Calculated properties

Compound & Functional & Remark & Rate per path of exchange with a surface atom (25 °C) [s⁻¹] & Rate per path of exchange with a surface atom (100 °C) [s⁻¹] & Rate per path of exchange with a surface atom (250 °C) [s⁻¹] & Rate per path of exchange with a surface atom (400 °C) [s⁻¹] \\
\hline
lone Zr ad-atom on Au(111) & transition-state theory on r2SCAN+rVV10 & this method missed its lab check on barriers; the adatom is metastable, as it's lower once it enters or rearranges the surface; the prefactor is assumed, and may be tenfold off & 1.5e+08 & 1.2e+09 & 1.2e+10 & 4.4e+10 \\
single W adatom on Mg-substituted Cu(100) (Mg in 1/4 of the top layer) & transition-state theory on r2SCAN+rVV10 & not checked against measurements; a lower route may have been missed; the adatom is metastable, as it's lower once it enters or rearranges the surface; functionals disagree on its spin; the added element's arrangement is assumed; the prefactor is assumed, and may be tenfold off & 920 & 75000 & 1.1e+07 & 1.8e+08 \\
lone Al ad-atom on W(211) & transition-state theory on RPBE with PBEsol's prefactor & the same calculation in r2SCAN+rVV10 missed its lab check on barriers; the prefactor is assumed, and may be tenfold off & 2.3e-24 & 4.6e-17 & 9.4e-09 & 0.00038 \\
single W adatom on Mn-substituted Mo(110) (Mn in 1/4 of the top layer) & transition-state theory on RPBE with PBEsol's prefactor & not checked against measurements; the added element's arrangement is assumed; the prefactor is assumed, and may be tenfold off & 1.5e-17 & 1.1e-11 & 5.2e-05 & 0.26 \\
single Co adatom on Mo-substituted Ta(110) (Mo in 1/4 of the top layer) & transition-state theory on PBEsol with r2SCAN+rVV10's prefactor & not checked against measurements; functionals disagree on its spin; the added element's arrangement is assumed; the prefactor is assumed, and may be tenfold off & 2.4e-06 & 0.010 & 140 & 28000 \\